Calculations on substitutional Zr (Zr_{Na}) in elemental sodium (Na) (space group Im-3m, no. 229) (substituted fraction x = 1/32) with r²SCAN (remark: doubtful: the k-mesh, or the interpolation on it, may be too coarse) yield a N(E) within ~0.4 eV of EF of 0.643 states/eV per atom. With r²SCAN, we obtain for Ge on the Si site (Ge_{Si}) (site 1 of 3) in AgPt3La2Si4 (space group P-4m2, no. 115) (doped with 25% germanium) a N(E) within ~0.4 eV of EF of 0.418 states/eV per atom. Calculations on In on the Si site (In_{Si}) in ZrCo2Si2 (space group I4/mmm, no. 139) (substituted fraction x = 1/10) with OFR2 yield a N(E) within ~0.4 eV of EF of 0.592 states/eV per atom. Calculations on In on the Mg site (In_{Mg}) in RhY2Mg (space group P4/mmm, no. 123) (substituted fraction x = 1/8) with HSEsol yield a N(E) within ~0.4 eV of EF of 0.561 states/eV per atom.